DFT results

| crystal | symmetry | functional | result |
|---|---|---|---|
| Rb3NbBr6 | No. 14 | r2SCAN+rVV10 | average Bader charge of Rb 0.85 e; average Bader charge of Nb 1.72 e; average Bader charge of Br -0.71 e |
| Nb4Mo3Mn | No. 123 | DFT-r2SCAN | average Bader charge of Nb 0.55 e; average Bader charge of Mo -0.59 e; average Bader charge of Mn -0.44 e |
| LaEuI4 | No. 15 | r2SCAN+rVV10 | average Bader charge of La 1.40 e; average Bader charge of Eu 1.49 e; average Bader charge of I -0.72 e |
| Sc2Ti3Ge4 | P21/c | DFT-r2SCAN | average Bader charge of Sc 1.51 e; average Bader charge of Ti 1.21 e; average Bader charge of Ge -1.66 e |
| HfFePtAl | No. 216 | DFT-r2SCAN | average Bader charge of Hf 1.64 e; average Bader charge of Fe -0.60 e; average Bader charge of Pt -2.61 e; average Bader charge of Al 1.57 e |
| NiRh3Ga2 | No. 123 | DFT-r2SCAN | average Bader charge of Ni 0.28 e; average Bader charge of Rh -0.54 e; average Bader charge of Ga 0.67 e |
| RbNaMgP2O7 | Cmc21 | DFT-r2SCAN | average Bader charge of Rb 0.91 e; average Bader charge of Na 0.90 e; average Bader charge of Mg 1.78 e; average Bader charge of P 3.87 e; average Bader charge of O -1.62 e |
| Pt2ZnAl2 | No. 164 | DFT-r2SCAN | average Bader charge of Pt -2.34 e; average Bader charge of Zn 0.55 e; average Bader charge of Al 2.07 e |
| IrPtB | No. 43 | DFT-r2SCAN | average Bader charge of Ir -0.19 e; average Bader charge of Pt -0.14 e; average Bader charge of B 0.33 e |
| NaInI4 | No. 14 | r2SCAN+rVV10 | average Bader charge of Na 0.86 e; average Bader charge of In 1.15 e; average Bader charge of I -0.50 e |
| Zn4BeS5 | No. 119 | DFT-r2SCAN | average Bader charge of Zn 0.96 e; average Bader charge of Be 1.68 e; average Bader charge of S -1.10 e |
| HgI2 | I41/amd | r2SCAN+rVV10 | average Bader charge of Hg 0.44 e; average Bader charge of I -0.22 e |